First-principles data

## orthorhombic C₂HCuN₄O₂ (#19)
r2SCAN+rVV10 results
electron effective mass along [010]: 5.4 mₑ
effective mass of electrons along the crystallographic a axis: 8.0 mₑ
electron effective mass along the c axis: 9.9 mₑ

## monoclinic Ta₂CrS₆ (#12)
r2SCAN+rVV10 results
bulk modulus: 41 GPa

## orthorhombic Sn₄InTe₅ (#71)
r2SCAN+rVV10 results
average volume per atom: 31.3 Å^3/atom

## tetragonal HfGaSbO₆ (#102)
r2SCAN meta-GGA results
energy spacing of the two uppermost valence bands: 0.30 eV

## trigonal UGd₂Li₆N₆ (#162)
r2SCAN meta-GGA results
average partial charge on lithium by Bader partitioning: 0.85 e
average partial charge on gadolinium by Bader partitioning: 1.86 e
average partial charge on uranium by Bader partitioning: 2.42 e
average partial charge on nitrogen by Bader partitioning: -1.88 e

## tetragonal Au₆Mn (#123)
r2SCAN meta-GGA results
logarithmic derivative of the magnetic moment with respect to volume: 0.23
inverse volume compressibility: 126 GPa

## rhombohedral PaPm₃Rb₃S₈ (#166)
r2SCAN+rVV10 results
μ_Pa (excl. 4f moments): 0.90 μB

## monoclinic CeNa₄O₄ (#12)
r2SCAN with spin–orbit coupling results
spin splitting ΔE_VB: 0.00 meV
valence-band spin-splitting coefficient α: 0.00 eV Å
spin-orbit-induced spin splitting in the conduction band: 0.00 meV
spin-splitting parameter α of the conduction band: 0.00 eV Å